DFT results

Q: What does r²SCAN give for Re substituting for Ti in TiRh3 (space group Pm-3m) (25% Re)?
A: The unit-cell parameter a is 3.818 Å, the average distance from the dopant site to its 12 nearest neighbors is 2.676 Å and the ΔV/V (per-atom volumes) is -0.212 %.

Task: estimate the PBEsol result for Rh substituting for Mg (4-fold site) in Mg3Nb6O11 (space group P-3m1) (1 in 6).
Answer: unit-cell parameter a 6.032 Å, lattice parameter c 7.508 Å, average distance from the dopant site to its 4 nearest neighbors 2.100 Å and ΔV/V (per-atom volumes) 1.004 %

Q: What does r²SCAN give for InSc4N5 (space group No. 166)?
A: The unit-cell parameter a is 3.219 Å and the lattice parameter c is 39.15 Å.

Task: estimate the r²SCAN result for Al substituting for Ge in Sc2GeSe4 (space group I41/amd) (1 in 4).
Answer: unit-cell parameter a 7.918 Å, lattice parameter c 11.27 Å, average distance from the dopant site to its 4 nearest neighbors 2.450 Å and ΔV/V (per-atom volumes) -2.248 %

Task: estimate the r²SCAN result for AlInPt4Y2 (space group No. 164).
Answer: unit-cell parameter a 4.430 Å, lattice parameter c 9.153 Å, crystallographic density D_x 11.74 g/cm3, nearest-neighbor distance averaged over all atoms 2.746 Å and minimum atomic pair distance r_min 2.661 Å

Q: What does r²SCAN give for Pt3SrSi2 (space group No. 191)?
A: The unit-cell parameter a is 5.668 Å and the lattice parameter c is 3.780 Å.

Q: What does r²SCAN give for Cu7Pt5 (space group No. 12)?
A: The unit-cell parameter a is 8.838 Å, the lattice parameter b is 8.136 Å and the lattice parameter c is 4.508 Å.

Q: What does r²SCAN give for Sn3Sr5 (space group No. 69)?
A: The unit-cell parameter a is 12.15 Å, the lattice parameter b is 12.15 Å and the lattice parameter c is 16.47 Å.